{"formula": "tetragonal W2Al5(100) slab", "sg": "P4/mbm", "case": "4.6-Å-thick slab", "xc": "MS0", "work function φ [eV]": 4.37}
{"formula": "MgYAuCu", "case": "(110) slab, thickness ≈ 7 Å", "xc": "SCAN+rVV10", "remark": "doubtful", "work function φ [eV]": 3.48}
{"formula": "tetragonal Ba2SnBi2(100) slab", "sg": "P4/mbm", "case": "8.4-Å-thick slab", "xc": "HSE06 hybrid DFT", "work function φ [eV]": 2.57}
{"formula": "SmCd2", "case": "(10-10) slab, ≈9 Å thick, Cd → In substitution at the outermost Cd sites", "xc": "r2SCAN meta-GGA", "work function φ [eV]": 4.32}
{"formula": "tetragonal Ca4Mg(110) slab", "sg": "P-421c", "case": "14.9-Å-thick slab", "xc": "DFT (PBEsol)", "work function φ [eV]": 2.86}
{"formula": "orthorhombic Co5CuAl6(010) slab", "sg": "Cmmm", "case": "18.2-Å-thick slab", "xc": "vdW-DF2", "work function φ [eV]": 4.89}
{"formula": "orthorhombic Y3CuO(100) slab", "sg": "Cmcm", "case": "3.6-Å-thick slab", "xc": "BEEF-vdW", "work function φ [eV]": 3.01}
{"formula": "Sc2PBi", "sg": "P63/mmc", "case": "(11-20) surface, 9.4 Å film", "xc": "HSEsol+SOC", "remark": "doubtful: this k-mesh is coarse for a metal", "work function φ [eV]": 4.06}
{"formula": "tetragonal MoPt3Cu2(101) slab", "sg": "P4/mmm", "case": "10.7-Å-thick slab", "xc": "HSE06 hybrid DFT", "work function φ [eV]": 5.05}
{"formula": "orthorhombic SrMgAgAl2(010) slab", "sg": "Imm2", "case": "9.0-Å-thick slab", "xc": "r2SCAN+D3(BJ)-ATM", "work function φ [eV]": 3.32}
{"formula": "tetragonal Cr4Ga(101) slab", "sg": "I4/m", "case": "7.9-Å-thick slab", "xc": "DFT-LDA", "work function φ [eV]": 3.57}
{"formula": "half-Heusler HfRhAs(110) slab", "case": "6.4-Å-thick slab", "xc": "DFT-LDA", "work function φ [eV]": 4.42}
{"formula": "Sc3RhAl3Sn2", "case": "(10-10) slab, ~12 Å thick, indexed on the ordered crystal's axes, outermost Sc replaced by Zr", "xc": "HSE06 hybrid DFT", "work function φ [eV]": 3.79}
{"formula": "tetragonal Ta5Ga3(101) slab", "sg": "I4/mcm", "case": "11.3-Å-thick slab", "xc": "GAM", "work function φ [eV]": 4.10}
{"formula": "tetragonal Ta5Pd(110) slab", "sg": "P4/mmm", "case": "4.6-Å-thick slab", "xc": "r2SCAN meta-GGA", "work function φ [eV]": 4.63}
{"formula": "HfV3C4", "sg": "R-3m", "case": "(11-20) surface, 6.0 Å film", "xc": "BLYP", "work function φ [eV]": 3.34}